formula & space group & system & theory & result \\
\hline
Bi$_2$O$_2$S(101) slab & #139 & film thickness 11.1 Å & HSE06@PBE & computed band gap 2.5 eV \\
W3Ge2Si4 & Fmm2 & neutral Si vacancy (next to 5 Si and 5 W), 27-atom cell, from the pure elements & MACE-MPA-0 (machine-learned potential) & energy of formation 2.0 eV \\